Computed values

| Crystal | Space group | System | Method | Remark | Result |
|---|---|---|---|---|---|
| 4H-SiC | P6_3mc | substitutional chromium impurity at the carbon site, polytype 4H, k site, q = +1, 3 unpaired e⁻, off-site Cr_i-V_C-like configuration, carrier scattering excluded, N_def = 1E20/cm³, directional avg. | HSE06 (partly with r²SCAN force constants) + T-matrix and Boltzmann transport | the same calculation in r2SCAN missed its lab check on dopants that give free carriers; the defect's scattering is probably a little low; leaves out scattering by the defect's spin or reorientation; from a small supercell, whose images affect the defect strongly | lattice thermal conductivity κL at 200 K 263 W/m·K; lattice thermal conductivity κL at 400 K 118 W/m·K; lattice thermal conductivity κL at 600 K 82.5 W/m·K |
| half-Heusler NiZnSb | - | - | HSE06 | not checked against measurements | ballistic conductance per unit area across the (001) plane 0.750 ×10¹⁵ S/m²; ballistic conductance per unit area across the (110) plane 0.741 ×10¹⁵ S/m²; ballistic conductance per unit area across the (111) plane 0.783 ×10¹⁵ S/m²; ballistic conductance per area, mean over all planes 0.759 ×10¹⁵ S/m² |